Calculated properties

1. LiGe2P3 (space group Imm2, orthorhombic): HSE06 (remark: without LO-TO splitting) highest zone-center phonon frequency 465 cm⁻¹
2. HfTe (space group P63/mmc): OFR2 formation energy -0.66 eV per atom
3. CsKUBr6 (space group F-43m, cubic), +0.5% biaxial strain in the (111) plane: PBEsol largest spin moment on one atom 2.083 μB, energy relative to the unstrained cell 0.090 meV/atom, mean in-plane stress, positive in tension 0.112 GPa
4. BaSnS3 (space group Cmcm, orthorhombic): r2SCAN (remark: doubtful: the cell is unstable against strain in DFT) shear modulus (Hill average) 28.65 GPa, Young's modulus (Hill average) 74.01 GPa, Poisson's ratio (Hill average) 0.291, longitudinal speed of sound in a polycrystal 4.546 km/s, transverse speed of sound in a polycrystal 2.466 km/s, elastic Debye temperature 280.8 K
5. AgCo4 (space group I4/m): PBEsol lattice constant a 5.673 Å, lattice constant c 3.614 Å, density 9.814 g/cm³, mean distance to the nearest neighbour 2.419 Å, shortest distance from Ag to its first shell of neighbours 2.564 Å, longest distance from Ag to its first shell of neighbours 2.584 Å
6. Hf6TlGaN (space group F-43m): PBEsol density of states within about 0.2 eV of the Fermi level 0.873 states/eV per atom
7. HfSnGe2O8 (space group C2/m, monoclinic): PBEsol bulk modulus 220 GPa
8. NbCr3C4 (space group Pm-3m, cubic): PBEsol formation energy 0.02 eV per atom